Calculated properties

- LaSnSbO6 [P312]: PBEsol, on the structure from HSE06, of the electrons alone refractive index calculated with the PBEsol functional 1.997, PBEsol-calculated refractive-index anisotropy Δn 0.082
- LaRhGe [I41md]: PBEsol, harmonic lowest Γ-point optical phonon frequency (PBEsol, negative if imaginary) 28 1/cm, highest Γ-point phonon frequency without LO-TO splitting (PBEsol) 262 1/cm, minimum phonon wavenumber over wave vectors that double the unit cell (DFT-PBEsol, negative when imaginary) 22 1/cm, PBEsol frequency of the most unstable phonon mode (negative, or 0 if no mode is unstable) 0 1/cm, maximum phonon frequency (PBEsol) 263 1/cm, average phonon wavenumber in GGA-PBEsol 123 1/cm
- NaBi(TeO3)2 [R3]: r2SCAN computed E_gap 3.07 eV
- RbK2F7 [C2/m]: r²SCAN+rVV10 (remark: without LO-TO splitting) highest Γ-point phonon frequency 511 1/cm
- Pd5SnSi [P4/mmm]: PBEsol ρph(300 K) along the most conductive axis 10.18 μΩ-cm, resistivity anisotropy ρ_max/ρ_min 1.37, Ziman resistivity ρe-ph at T = 77 K 2.29 μΩ-cm, phonon-limited TCR at room temperature 0.36 % per K, τ_Drude(300 K) 35.5 fs, plasma frequency (PBEsol) 3.33 eV
- HfAu4 [P2_1/m]: r2SCAN magnetization M 0.00 Bohr magnetons per atom
- Ba3YbB8S16 [P422]: r2SCAN density 3.42 g/cm3, E_hull (compound itself excluded from the hull) 41 meV per atom, cohesive energy Ec 4.84 eV per atom
- Li2MnF5 [C2/c]: derived from harmonic phonons (r²SCAN+U, with PBEsol+U's Born charges) harmonic volumetric heat capacity at 298 K (r2SCAN+U) 3.23 MJ/(m³·K)